{"formula": "GeSe2 (amorphous)", "case": "reaction Se-Se + HCl → Se-Cl + H-Se of one molecule with one Se-Se bond, at one 2.34 Å bond picked for a low transition state and for a low product, with the attacked Se bonded to 1 Se and 1 Ge, and the leaving Se to 1 Se and 1 Ge at an angle of 101° to the bond, at the transition state", "xc": "r²SCAN+rVV10", "remark": "a learned potential made the glass; other bonds change too; the highest of 2 saddles; the attacked bond doesn't fully break", "partial-Hessian imaginary frequency (remaining host atoms fixed) [cm-1]": 733, "d(Se_attacked–Se_leaving) [Å]": 2.88, "distance of the molecule's chlorine atom from the attacked selenium atom [Å]": 2.32, "distance between the Cl of the molecule and the transferred H [Å]": 3.55, "distance between the leaving Se and the transferred H [Å]": 2.01}
{"formula": "hydrogenated amorphous silicon carbide (SiC:H) with 42% H (modelled as Si40C44H60)", "case": "reaction Si-C + HCl → Si-Cl + H-C of one molecule with one Si-C bond, at one 1.88 Å bond picked as typical, with the attacked Si bonded to 4 C, and the leaving C to 2 H and 2 Si at angles of 107°, 108° and 111° to the bond, at the transition state", "xc": "r²SCAN+rVV10", "remark": "the glass is a bond-switching model", "partial-Hessian imaginary frequency (remaining host atoms fixed) [cm-1]": 117, "distance of the departing carbon atom from the attacked silicon atom [Å]": 2.99, "distance of the molecule's chlorine atom from the attacked silicon atom [Å]": 2.99, "distance between the Cl of the molecule and the transferred H [Å]": 2.46, "distance between the leaving C and the transferred H [Å]": 1.09}